{"compound": "Ta₄VRu₃", "space_group": "#123", "method": "r²SCAN", "zz component of the Ta electric-field-gradient tensor in its principal axis system [×10²¹ V/m²]": 1.41, "η of the EFG at Ta": 0.73, "magnitude of CQ(Ta) [MHz]": 108, "highest Ta NQR frequency [MHz]": 21.9, "zz component of the V electric-field-gradient tensor in its principal axis system [×10²¹ V/m²]": -0.32, "η of the EFG at V": 0.00}
{"compound": "SnP₄O₁₂", "space_group": "#15", "method": "r²SCAN", "zz component of the Sn electric-field-gradient tensor in its principal axis system [×10²¹ V/m²]": -9.26, "η of the EFG at Sn": 0.68}
{"compound": "Cu₂AuCl₆", "space_group": "#15", "method": "r²SCAN+U+rVV10", "zz component of the Cu electric-field-gradient tensor in its principal axis system [×10²¹ V/m²]": 3.99, "η of the EFG at Cu": 0.71, "magnitude of CQ(Cu) [MHz]": 21.2, "highest Cu NQR frequency [MHz]": 11.5}
{"compound": "PdRhF₆", "space_group": "#148", "method": "r²SCAN", "zz component of the Rh electric-field-gradient tensor in its principal axis system [×10²¹ V/m²]": -6.02, "η of the EFG at Rh": 0.70, "zz component of the F electric-field-gradient tensor in its principal axis system [×10²¹ V/m²]": 18.4, "η of the EFG at F": 0.69}
{"compound": "CaLaPtGe₂", "space_group": "#12", "method": "r²SCAN", "zz component of the Ca electric-field-gradient tensor in its principal axis system [×10²¹ V/m²]": -1.37, "η of the EFG at Ca": 0.58, "magnitude of CQ(Ca) [MHz]": 1.35, "highest Ca NQR frequency [MHz]": 0.280, "zz component of the La electric-field-gradient tensor in its principal axis system [×10²¹ V/m²]": -7.09, "η of the EFG at La": 0.36}
{"compound": "SrZn₂AlGe", "space_group": "#44", "method": "r²SCAN", "zz component of the Sr electric-field-gradient tensor in its principal axis system [×10²¹ V/m²]": 2.21, "η of the EFG at Sr": 0.07, "magnitude of CQ(Sr) [MHz]": 16.3, "highest Sr NQR frequency [MHz]": 2.72, "zz component of the Al electric-field-gradient tensor in its principal axis system [×10²¹ V/m²]": -1.85, "η of the EFG at Al": 0.50}
{"compound": "Ac6CdGe2S14", "space_group": "P3", "method": "r²SCAN+rVV10", "zz component of the Cd electric-field-gradient tensor in its principal axis system [×10²¹ V/m²]": 1.19, "η of the EFG at Cd": 0.00}
{"compound": "Mg₂SbN", "space_group": "#166", "method": "r²SCAN", "zz component of the Mg electric-field-gradient tensor in its principal axis system [×10²¹ V/m²]": 1.79, "η of the EFG at Mg": 0.00, "magnitude of CQ(Mg) [MHz]": 8.61, "highest Mg NQR frequency [MHz]": 2.58, "zz component of the Sb electric-field-gradient tensor in its principal axis system [×10²¹ V/m²]": -52.9, "η of the EFG at Sb": 0.00}
{"compound": "Hf₂ZrCo₂", "space_group": "#127", "method": "r²SCAN", "zz component of the Hf electric-field-gradient tensor in its principal axis system [×10²¹ V/m²]": -16.2, "η of the EFG at Hf": 0.88, "magnitude of CQ(Hf) [MHz]": 1317, "highest Hf NQR frequency [MHz]": 258, "zz component of the Zr electric-field-gradient tensor in its principal axis system [×10²¹ V/m²]": 11.3, "η of the EFG at Zr": 0.00}
{"compound": "TiNiZn", "space_group": "P-62m", "method": "r²SCAN", "zz component of the Ti electric-field-gradient tensor in its principal axis system [×10²¹ V/m²]": -0.96, "η of the EFG at Ti": 0.98, "magnitude of CQ(Ti) [MHz]": 5.75, "highest Ti NQR frequency [MHz]": 1.10, "zz component of the Zn electric-field-gradient tensor in its principal axis system [×10²¹ V/m²]": 3.06, "η of the EFG at Zn": 0.20}
{"compound": "BiCu₂GaSe₄", "space_group": "#121", "method": "r²SCAN+rVV10", "zz component of the Bi electric-field-gradient tensor in its principal axis system [×10²¹ V/m²]": 12.7, "η of the EFG at Bi": 0.00, "magnitude of CQ(Bi) [MHz]": 129, "highest Bi NQR frequency [MHz]": 21.6, "zz component of the Cu electric-field-gradient tensor in its principal axis system [×10²¹ V/m²]": 0.25, "η of the EFG at Cu": 0.00}
{"compound": "V₄C₂SbS", "space_group": "#187", "method": "r²SCAN", "zz component of the C electric-field-gradient tensor in its principal axis system [×10²¹ V/m²]": 0.44, "η of the EFG at C": 0.00, "zz component of the Sb electric-field-gradient tensor in its principal axis system [×10²¹ V/m²]": -24.5, "η of the EFG at Sb": 0.00, "magnitude of CQ(Sb) [MHz]": 322, "highest Sb NQR frequency [MHz]": 96.6}
{"compound": "Rb₃AuF₈", "space_group": "#186", "method": "r²SCAN", "zz component of the Rb electric-field-gradient tensor in its principal axis system [×10²¹ V/m²]": -9.33, "η of the EFG at Rb": 0.16, "magnitude of CQ(Rb) [MHz]": 30.1, "highest Rb NQR frequency [MHz]": 15.1}
{"compound": "NaTlPuBr₆", "space_group": "#163", "method": "r²SCAN+U", "zz component of the Br electric-field-gradient tensor in its principal axis system [×10²¹ V/m²]": 12.6, "η of the EFG at Br": 0.55, "magnitude of CQ(Br) [MHz]": 94.1, "highest Br NQR frequency [MHz]": 49.4}
{"compound": "Cs₂NaAlAs₂", "space_group": "#72", "method": "r²SCAN+rVV10", "zz component of the As electric-field-gradient tensor in its principal axis system [×10²¹ V/m²]": -6.86, "η of the EFG at As": 0.26, "magnitude of CQ(As) [MHz]": 51.6, "highest As NQR frequency [MHz]": 26.1}
{"compound": "ZrRh₄Zn₂Si", "space_group": "#123", "method": "r²SCAN", "zz component of the Zr electric-field-gradient tensor in its principal axis system [×10²¹ V/m²]": 1.96, "η of the EFG at Zr": 0.00, "magnitude of CQ(Zr) [MHz]": 8.36, "highest Zr NQR frequency [MHz]": 2.51, "zz component of the Rh electric-field-gradient tensor in its principal axis system [×10²¹ V/m²]": -2.48, "η of the EFG at Rh": 0.34}